Calculated properties

| Compound | Symmetry | Case | Functional | Remark | Result |
|---|---|---|---|---|---|
| Ag2GaBS4 | No. 82 | hole-type charge carriers | r²SCAN with spin–orbit coupling | - | Seebeck coefficient (1e+18 cm⁻³ doping, 600 K) 736 μV/K; Seebeck coefficient (1e+19 cm⁻³ doping, 600 K) 538 μV/K; Seebeck coefficient (1e+20 cm⁻³ doping, 600 K) 343 μV/K; Seebeck coefficient (1e+21 cm⁻³ doping, 600 K) 169 μV/K |
| Sr2Ca3P4 | No. 14 | - | r²SCAN | - | shortest P–P bond length 2.30 Å; d_NN(Ca–P) 2.82 Å; d_NN(Sr–P) 2.99 Å |
| CuMgO2 | No. 67 | - | r²SCAN and HSE06 | - | high-frequency dielectric constant ε_∞ 4.70; ionic dielectric constant 6.78; index of refraction (n) 2.17; birefringence 0.237; below-bandgap Fresnel reflectance 0.136; electronic polarisability 4.97 Å³ per formula unit |
| DyAgTe2 | No. 113 | - | r²SCAN with spin–orbit coupling | The undoped crystal's own electrons and holes change the coefficient by 10 μV/K or more up to 10¹⁸ per cm³ at 900 K, and the second set's often at heavier doping and lower temperature too. Those values hang on the gap, and on giving electrons and holes the same relaxation time. r2SCAN usually makes a gap too narrow. In the DFT code and without spin-orbit coupling, HSE06 gives these bands a gap of 1.42 eV | a-axis Seebeck coefficient α_a (undoped, T = 600 K) 390 μV/K; a-axis Seebeck coefficient α_a (undoped, T = 900 K) 275 μV/K; intrinsic S_cc(600 K) -231 μV/K; intrinsic S_cc(900 K) -198 μV/K |
| Ba4AsPO | No. 63 | electron carriers | HSE06 with spin–orbit coupling | - | Seebeck coefficient (1e+18 cm⁻³ doping, 300 K) -350 μV/K; Seebeck coefficient (1e+19 cm⁻³ doping, 300 K) -166 μV/K; Seebeck coefficient (1e+20 cm⁻³ doping, 300 K) -50 μV/K |
| CuScW2O8 | No. 2 | - | r²SCAN with spin–orbit coupling | The undoped crystal's own electrons and holes change the coefficient by 10 μV/K or more up to 10¹⁹ per cm³ at 900 K, and the second set's often at heavier doping and lower temperature too. Those values, of which some even have their sign reversed, hang on the gap, and on giving electrons and holes the same relaxation time. r2SCAN usually makes a gap too narrow. HSE06 gives these bands a gap of 2.08 eV | n_i at 600 K 1.8e+16 per cm³; n_i at 900 K 1.3e+18 per cm³ |
| Na2HPO3 | No. 14 | - | r²SCAN | - | dimensionless Fröhlich coupling strength for electrons 6.44; Frohlich coupling strength for holes 11.7; ⟨ħω_LO⟩ 49 meV |
| Ca3Sc2(SeO3)6 | No. 167 | - | r²SCAN | - | vibrational Helmholtz free energy at 50 K 66 meV per atom; vibrational Helmholtz free energy at 100 K 64 meV per atom; vibrational Helmholtz free energy at 200 K 53 meV per atom; vibrational Helmholtz free energy at 298 K 35 meV per atom; vibrational Helmholtz free energy at 600 K -57 meV per atom; vibrational Helmholtz free energy at 1000 K -234 meV per atom |